* MoW6Al [P4/mmm, No. 123]: DFT (LDA) density of states within about 0.2 eV of the Fermi level 0.610 states/eV per atom